Computed values

zinc-blende Si0.5Ge0.5, P_Ge–V_Si pair, an ordered alloy, charge -1, spin 1, about C3v symmetry, nucleus: Ge with 4 Si at 2.40 to 2.42 Å, 4.12 Å from the atom with the most spin, mean of 6 alike by PBEsol on HSE06 geometries (remark: the ground state is unsure; the isotropic part lacks core polarization) → ⁷³Ge Fermi contact hyperfine interaction -3.59 MHz, anisotropic ⁷³Ge hyperfine coupling constant b (A∥ = a + 2b) -0.81 MHz